Computed values

At the GGA-PBEsol level, Ti3C2 MXene in P63/mmc (remark: doubtful) shows an electronic DOS in a window of about ±0.2 eV centered on the Fermi energy of 0.283 states/eV per atom.

According to GGA-PBE, rhombohedral CoZnTe₂ in R3m, No. 160 has an electronic DOS in a window of about ±0.2 eV centered on the Fermi energy of 0.498 states/eV per atom, an average band velocity magnitude at EF of 3.724 10⁵ m/s, a spin polarization around the Fermi energy of -7.77 % and a largest atomic spin magnetic moment of 1.725 μB.

At the GGA-PBEsol level, Ti₂AlC MAX phase (pressure: 9 GPa) shows an electronic DOS in a window of about ±0.2 eV centered on the Fermi energy of 0.344 states/eV per atom.

At the GGA-PBE level, tetragonal CoNi₃Ge₂Si₂ in P4mm, No. 99 (+1.6% strain applied along the [001] axis) shows an electronic DOS in a window of about ±0.2 eV centered on the Fermi energy of 0.218 states/eV per atom.

At the r²SCAN level, trigonal RhAl in P3m1, No. 156 shows an electronic DOS in a window of about ±0.2 eV centered on the Fermi energy of 0.642 states/eV per atom, an average band velocity magnitude at EF of 5.131 10⁵ m/s, a modulus of rigidity (Hill average) of 68.87 GPa, a VRH-averaged elastic modulus E of 180.6 GPa, a C11 of 269.3 GPa and a C12 of 98.33 GPa.

At the optB88-vdW level, rhombohedral InAlNAs in R3m, No. 160 (remark: doubtful) shows an electronic DOS in a window of about ±0.2 eV centered on the Fermi energy of 0.278 states/eV per atom and an average band velocity magnitude at EF of 7.023 10⁵ m/s.

According to GGA-PBEsol, cubic AlCu in Pm3̄m, No. 221 (relaxed from P4/mmm) has an electronic DOS in a window of about ±0.2 eV centered on the Fermi energy of 0.322 states/eV per atom, an average band velocity magnitude at EF of 8.945 10⁵ m/s and an energy relative to the CsCl-type phase of 0.030 meV atom⁻¹.

According to LDA (VWN), NbAg in Pm-3m has an electronic DOS in a window of about ±0.2 eV centered on the Fermi energy of 0.885 states/eV per atom and an average band velocity magnitude at EF of 3.680 10⁵ m/s.

According to GGA-PBE, orthorhombic SnHfS₄ in Cmmm, No. 65 has an electronic DOS in a window of about ±0.2 eV centered on the Fermi energy of 0.064 states/eV per atom.

According to GGA-PBE, tetragonal SnP (biaxially strained by -3% in the (001) plane) has an electronic DOS in a window of about ±0.2 eV centered on the Fermi energy of 0.239 states/eV per atom, an average band velocity magnitude at EF of 13.53 10⁵ m/s, a strain energy of 25.94 meV atom⁻¹ and a ⟨σ∥⟩ (tension positive) of -6.461 GPa.

At the r2SCAN+rVV10 level, rhombohedral CuBiTe₂ in R3̄m, No. 166 (pressure: 6 GPa) shows an electronic DOS in a window of about ±0.2 eV centered on the Fermi energy of 0.283 states/eV per atom and an average band velocity magnitude at EF of 7.450 10⁵ m/s.

At the GGA-PBE level, trigonal SnPt₂Se₆ in P3̄m1, No. 164 (-2.4% strain applied along the [11̄00] axis) (remark: doubtful) shows an electronic DOS in a window of about ±0.2 eV centered on the Fermi energy of 0.152 states/eV per atom.